First-principles data

| crystal | system | theory | remark | result |
|---|---|---|---|---|
| bare NiSi(010), in the setting Pnma, whose b is the shortest axis | reaction C4H9S* → C4H8 + SH* at a full inhibitor layer of butanethiol (bound by BuSH → C4H9S* + H*; 4.4 per nm²), 1.13 nm² cell | rev-vdW-DF2//r2SCAN+rVV10 | r2SCAN+rVV10 missed its lab check on layers' densities and losses; the slab has a lower form | activation energy (E_act) 1.41 eV; reaction energy ΔE, products in the adsorbed state 0.97 eV; ΔE_r (gaseous product desorbed) 1.45 eV; ΔE_des (gaseous product) 0.48 eV |
| bare Cu(111) versus amorphous SiO2 with 4.1 OH per nm² | initial uptake of tris(tert-butoxy)(hydroxy)silane with no inhibitor, precursor at 10 Pa | transition-state theory on optB88-vdW//r2SCAN+rVV10 (no better than guessing on published processes) | r2SCAN+rVV10 missed its lab check on sticking probabilities; first steps on ideal surfaces, not a film's selectivity; one patch of a glass that a learned potential made; the slab has a lower form; this approach missed its lab check on selectivity | orders of magnitude by which uptake on Cu(111) is faster than on SiO₂ at 150 °C -1.5 |
| methyl-terminated amorphous SiO₂ with residual OH (2.8 Si-CH₃ and 1.4 OH per nm²), a model of SiOCH | reaction AlH3(NMe3) → AlH3* + NMe3 (AlH3(NMe3) = trihydrido(trimethylamine)aluminium) at a full inhibitor layer of (dimethylamino)trimethylsilane (bound by SiMe3(NMe2) + H* → SiC3H9* + C2H7N; 0.7 per nm²), lateral cell area 1.45 nm², under 10 Pa of gas | transition-state theory on optB88-vdW//r2SCAN+rVV10 | not checked against measurements; no saddle was found; one patch of a glass that a learned potential made; the products lie above the transition state; the slab may have a lower form; with estimated vibrations | log10(r_net / s⁻¹) per site at 150 °C, competing reactions neglected -3.4; log10(r_net / s⁻¹) per site at 250 °C, competing reactions neglected -2.3; log10(r_net / s⁻¹) per site at 350 °C, competing reactions neglected -1.6 |
| F-terminated amorphous HfO₂ (6.7 F nm⁻²) | reaction [C2H6N]* + MoCl5 → Cl* + [C2H6N]MoCl4 at a full inhibitor layer of (dimethylamino)trimethylsilane (bound by SiMe3(NMe2) + F* → C2H6N* + SiC3H9F; 2.5 per nm²), lateral cell area 1.19 nm², under 10 Pa of gas | transition-state theory on HSE06-D3(BJ)//r2SCAN+rVV10 | not checked against measurements; an unconfirmed saddle; in the adsorbed product the ligand only bridges to the surface; one patch of a glass that a learned potential made; other bonds change too; the slab has a lower form; with estimated vibrations | log10(r_net / s⁻¹) per site at 250 °C, competing reactions neglected 4.1; log10(r_net / s⁻¹) per site at 400 °C, competing reactions neglected 3.5; log10(r_net / s⁻¹) per site at 550 °C, competing reactions neglected 2.7 |
| Si0.5Ge0.5(100)-(2×1), with one Cl on each dimer atom | reaction Cl* + SiH3Cl → H* + SiH2Cl2, 1.22 nm² cell | r2SCAN+rVV10 | not checked against measurements; one random arrangement of the alloy | ΔE_rxn (separated reactants → adsorbed products) -0.15 eV; overall reaction energy, separated reactants to separated products -0.11 eV; ΔE_des (gaseous product) 0.04 eV |
| bare TiN(100) | reaction Hf(OtBu)4 → C16H35HfO4* + H* (by C-H scission, with the H going to the surface's N; Hf(OtBu)4 = tetrakis(tert-butoxo)hafnium), 1.78 nm² cell | optB88-vdW//r2SCAN+rVV10 | not checked against measurements; the product is barely a minimum | ΔE_rxn (separated reactants → adsorbed products) -2.09 eV |
| Ru (0001), bare | reaction TiI4 → TiI3* + I* at a full inhibitor layer of aniline (bound by aniline → C6H6N* + ½ H2; 1.9 per nm²), less one molecule per cell,, lateral cell area 1.57 nm², under 10 Pa of gas | transition-state theory on r2SCAN+rVV10 | not checked against measurements; an unconfirmed saddle; other bonds change too; with estimated vibrations | common logarithm of the rate coefficient for the reverse process (per second) at 400 °C 12.0; log10 of the reaction probability at 400 °C 0.0 |
| clean TiSi₂(001) with the C54 structure | reaction C4H9S* → C4H8 + SH* at a full inhibitor layer of butanethiol (bound by BuSH → C4H9S* + H*; 5.1 per nm²), 1.57 nm² of surface per supercell | transition-state theory on r2SCAN+rVV10 | this method missed its lab check on layers' densities and losses; the slab has a lower form; with estimated vibrations | Arrhenius activation energy E_a,f of the forward step, T = 250 °C 1.62 eV; log10 of the forward pre-exponential factor (in s⁻¹) at 250 °C 13.7; log10 of the forward reaction rate constant in s⁻¹, T = 250 °C -1.9; common logarithm of the rate coefficient for the reverse process (per second) at 250 °C 7.3; Arrhenius desorption energy E_des of the gaseous product, T = 250 °C 0.47 eV; log10(ν_des / s⁻¹) of the gaseous product at 250 °C 17.0 |
| W (110), bare | HfCl4 adsorbed on a full inhibitor layer of C6H6 (bound by C6H6 → C6H5* + ½ H2; 2.7 per nm²), 1.48 nm² of surface per supercell | transition-state theory on r2SCAN+rVV10 | not checked against measurements; with estimated vibrations | lg(A/s⁻¹) for desorption of the undissociated molecule, T = 250 °C 18.3 |
| Mo (110), bare | MoCl5 adsorbed on a full inhibitor layer of iodoethane (bound by EtI → C2H5* + I*; 2.6 per nm²), lateral cell area 1.54 nm², under 10 Pa of gas | transition-state theory on optB88-vdW//r2SCAN+rVV10 | not checked against measurements; the inhibitors move aside, over an unknown barrier; with estimated vibrations | log10(θ) at adsorption-desorption equilibrium for the intact molecule, 400 °C, reactions ignored 0.0 |
| hydroxylated rutile SnO₂(110), with 4.7 terminal OH and 4.7 bridging OH per nm² | reaction O-H* + Ru(EtCp)2 → O-Ru(EtCp)* + EtCpH (Ru(EtCp)2 = bis(ethylcyclopentadienyl)ruthenium) at a full inhibitor layer of (dimethylamino)trimethylsilane (bound by SiMe3(NMe2) + H* → SiC3H9* + C2H7N; 2.3 per nm²), 1.29 nm² of surface per supercell | r2SCAN+rVV10 | not checked against measurements; from a constrained structure, not a true saddle; its electronic state is in doubt; sensitive to the slab's thickness | energy of the transition state with respect to the separated reactants 5.47 eV; ΔE‡ (from the adsorbed state) 5.98 eV; inhibitor-induced shift in transition-state energy (inhibited minus uninhibited surface, each at its best site) 4.15 eV |
| bare cubic TaN(100), distorted | tris(acetylacetonato)ruthenium adsorbed, 1.54 nm² of surface per supercell | RPBE//r2SCAN+rVV10 | not checked against measurements; a structure isn't fully relaxed; crowded by its periodic images; its electronic state is in doubt; the adsorbed molecule has a nearly broken bond; the ideal slab's distortion is peculiar to this cell | non-dissociative adsorption energy (negative if bound) -1.67 eV |
| amorphous Al2O3 with 7.2 OH per nm² | reaction O-[C6H12BO2]* + MoO2Cl2 → O-MoO2Cl* + [C6H12BO2]Cl at a full inhibitor layer of pinacolborane (bound by HBpin + H* → BC6H12O2* + H2; 2.7 per nm²), 1.11 nm² cell | HSE06-D3(BJ)//r2SCAN+rVV10 | not checked against measurements; an unconfirmed saddle; one patch of a glass that a learned potential made; the slab has a lower form | energy of the transition state with respect to the separated reactants 0.18 eV; ΔE‡ (from the adsorbed state) 0.90 eV |
| hexagonal-phase La₂O₃(0001) hydroxylated to 10.0 OH groups/nm² | reaction O-H* + Hf(NMe2)4 → O-Hf(NMe2)3* + HNMe2 (Hf(NMe2)4 = tetrakis(dimethylamido)hafnium) at a full inhibitor layer of butanethiol (bound by BuSH + OH* → C4H9S* + H2O; 5.8 per nm²), less one molecule per cell,, lateral cell area 1.20 nm², under 10 Pa of gas | transition-state theory on r2SCAN+rVV10 | not checked against measurements; from a constrained structure, not a true saddle; the final products' energy is unknown; the slab has a lower form; the surface has many forms, and lower ones may exist; with estimated vibrations | log10(r_net / s⁻¹) per site at 150 °C, competing reactions neglected -58.2; log10(r_net / s⁻¹) per site at 250 °C, competing reactions neglected -48.6; log10(r_net / s⁻¹) per site at 350 °C, competing reactions neglected -42.1 |
| wurtzite CoO(0001) with 5.7 bridging OH per nm² (a model of cobalt's native oxide), carrying the product of O-H* + Mo(NMe2)4 → O-Mo(NMe2)3* + HNMe2 | reaction Mo(NMe2)3* + H2 → MoH(NMe2)2* + HNMe2, lateral cell area 1.40 nm², under 10 Pa of gas | transition-state theory on optB88-vdW//r2SCAN+rVV10 | not checked against measurements; a higher saddle may lie on the way; the precursor's own reaction is doubtful; the reference surface relaxed to a lower form; this method nearly closes the oxide's gap | Arrhenius E_a of the reaction from the adsorbed state at 250 °C 0.60 eV; common logarithm of the forward reaction rate coefficient (per second, from the adsorbed state) at 250 °C 5.4; log10 of the reaction probability at 250 °C -7.7 |
| Co (0001), bare | reaction C4H7O* → C3H7* + CO* at a full inhibitor layer of butanal (bound by butanal → C4H7O* + ½ H2; 6.1 per nm²), 1.47 nm² of surface per supercell | transition-state theory on optB88-vdW//r2SCAN+rVV10 | r2SCAN+rVV10 missed its lab check on layers' densities and losses; the product can fall back, so it assumes a further step that takes 1 s; the products may lie far above their lowest places; with estimated vibrations | log10(r_net / s⁻¹) per site at 150 °C, competing reactions neglected -4.0; log10(r_net / s⁻¹) per site at 250 °C, competing reactions neglected -3.3; log10(r_net / s⁻¹) per site at 350 °C, competing reactions neglected -2.7; log10(r_net / s⁻¹) per site at 450 °C, competing reactions neglected -2.4 |